a-Al2O3 with an OH site density of 7.2 sites/nm², reaction [C2H3O2]* + HfCl4 → Cl* + [C2H3O2]HfCl3* at a full inhibitor layer of acetic acid (bound by AcOH + OH* → C2H3O2* + H2O; 5.4 per nm²), cell footprint 1.11 nm² / r²SCAN+rVV10 (remark: one patch of a glass that a learned potential made; the reference layer relaxed to a lower form; the slab has a lower form) / Bader net atomic charge of the reacting Al at the saddle point 2.59 e / Bader net atomic charge of the reacting O at the saddle point -1.37 e / Bader net atomic charge of the reacting Hf at the saddle point 2.59 e / Bader net atomic charge of the reacting Cl at the saddle point -0.81 e